crystal & system & theory & remark & result \\
\hline
GeS$_2$ (amorphous) & one Cl2 molecule, bottleneck of one cell, d(center–nearest atom) = 1.91 Å in the unperturbed host, guest–host d$_{min}$ = 3.06 Å for Cl···S & transition-state theory on r²SCAN+rVV10 & not checked against measurements; a learned potential made the glass; may hold only below about 10^3 Pa; for the intact gas, which may also react with the glass; uncertain by an order of magnitude or more; a real film may be far more permeable & log10 of the permeability in mol/(m s Pa) (that cell's, dilute gas, 25 °C) -30.2 \\
MgAl$_2$O$_4$ (amorphous) & one He atom & transition-state theory on r²SCAN+rVV10 & not checked against measurements; a learned potential made the glass; uncertain by an order of magnitude or more; a real film may be far more permeable & log10 of the permeability in mol/(m s Pa) (dilute gas, 25 °C, median over 5 cells) -40.7; log10 of the permeability in mol/(m s Pa) (dilute gas, 200 °C, median over 5 cells) -30.7; log10 of the permeability in mol/(m s Pa) (dilute gas, 400 °C, median over 5 cells) -25.6 \\